First-principles data

| formula | space group | system | functional | remark | highest phonon wavenumber at q = 0 (without LO–TO splitting) [cm⁻¹] |
|---|---|---|---|---|---|
| tetragonal GeNiPd | P4/nmm | under uniaxial strain of +1.5% in the [110] direction | PBEsol | without LO-TO splitting | 300 |